Simulation summary

With DFT-r2SCAN, we obtain for Li3Y3Pd2PtSi3 (space group Cc, monoclinic) (remark: doubtful: it includes the strain energy of another functional's geometry) a formation energy of -0.77 eV/atom. With DFT-r2SCAN, we obtain for Cd3Zn3SeTe5 (space group P2/m) (at 3 GPa) an average DOS within approximately ±0.4 eV of the Fermi level of 0.323 states/eV per atom. Calculations on C4H14Cl2CoN2O6 (space group P2_1/c, monoclinic) with WC yield a largest on-site spin moment of 2.476 μB. With SevenNet-0 (machine-learned potential), we obtain for UIrGa5 (space group P4/mmm, tetragonal) a lowest q = 0 optical phonon frequency ν_opt (minus sign if imaginary) of 72.54 1/cm. With MN12-SX, we obtain for Sc2H2FBr3 (space group P3m1) a calculated direct band gap of 4.257 eV. With DFT-r2SCAN, we obtain for MgBe3Te4 (space group P-43m, cubic) a calculated direct band gap of 2.522 eV. Calculations on UO3 (space group P6/mmm, hexagonal) with PET-OMat-S (machine-learned potential) yield a lowest q = 0 optical phonon frequency ν_opt (minus sign if imaginary) of -175.3 1/cm. Calculations on Na2SeS (space group P63mc) (+1.6% biaxial strain in the (10-10) plane) with DFT-HSE06 yield a CBM effective mass of 0.42 m_0. With BEEF-vdW, we obtain for Rh7Ag (space group Fm-3m, cubic) a formation energy of 0.14 eV/atom. With DFT-r2SCAN, we obtain for ScPb2TaO6 (space group P4/mmm) (at 4 GPa) a ΔV/V_0 of -2.162 %. With PET-OMat-S (machine-learned potential), we obtain for MgSn4Se5 (space group R-3m, rhombohedral) a Voigt–Reuss–Hill shear modulus of 22.95 GPa, a Young's modulus (Voigt–Reuss–Hill average) of 59.60 GPa, a C11 of 73.78 GPa, a C12 of 29.72 GPa, a C13 of 40.96 GPa and a C33 of 73.83 GPa. With DFT-HSE06, we obtain for Hf5ZrMnCd5 (space group Imm2) a calculated VBM–CBM gap of 0.00 eV.